First-principles data

gaseous MoH3Cp was studied in PW6B95-D3(BJ)//ωB97X-D3(BJ), where its singlet–triplet energy difference (singlet minus triplet) equals 0.7 kJ/mol.